Simulation summary

compound & system & theory & remark & result \\
\hline
α-cristobalite SiO2(101) with 4.9 single silanols per nm² & band of the O-H stretch of weakly hydrogen-bonded OH bonded to Si (the lower in wavenumber of 2 such; 3 modes per cell) at the reacting site before the step O-H* + Hf(OiPr)4 → O-Hf(OiPr)3* + iPrOH, 1.6 nm² cell & r2SCAN+rVV10 & - & mean bond length ⟨r⟩ of the stretching bonds 0.968 Å; Cartesian spring constant between the bonded atoms along the internuclear axis 47.1 eV/Å²; H···O hydrogen bond distance 2.30 Å \\
bare ruthenium (0001) substrate & band of the symmetric Ru-C stretch of CH bonded to two C and Ru (2 modes per cell) at the reacting site after the step RuCp2 → Ru(C5H5)* + C5H5*, 1.0 nm² per periodic cell & r2SCAN+rVV10 & the product may have lower forms & mean bond length ⟨r⟩ of the stretching bonds 2.275 Å; Cartesian spring constant between the bonded atoms along the internuclear axis 3.0 eV/Å²; contrib. of named motion to band 60 % \\